Simulation summary

HSE06 predicts that a nitrogen dopant on an oxygen site paired with a scandium dopant on a hafnium site in o-HfO2 (Pca21) (charge +3, spin 1/2, on the O site with 3 Hf at a mean 2.10 Å, about C1 symmetry, nucleus: O with 1 N at 1.35 Å, 1 Sc at 2.27 Å and 2 Hf at 2.30 to 2.43 Å, 1.35 Å from the atom with the most spin) (remark: the electron may be partly the host's own) has a ¹⁷O A_iso of -18.6 MHz, an electron–nuclear dipolar coupling constant T for ¹⁷O (A∥ = A_iso + 2T) of -26.7 MHz, an e²qQ/h for ¹⁷O of -12.6 MHz, an EFG asymmetry parameter η of 0.51, a N↑ − N↓ in the atom's Voronoi cell of 0.143 electrons and a spin-up minus spin-down s occupation in the atom's PAW sphere of 0.003 electrons.